When a neutral Hf vacancy in Hf2CN (space group R-3m) is calculated with r2SCAN, the vacancy formation energy of the least electronegative element is 4.64 eV and the vacancy-induced Δμ_tot is 0.00 Bohr magnetons. When a V_{Cs}× center in CsZr8W60Bi8 (space group P4/mmm) is calculated with r2SCAN+rVV10, the vacancy formation energy of the least electronegative element is 1.93 eV and the vacancy-induced Δμ_tot is 0.00 Bohr magnetons.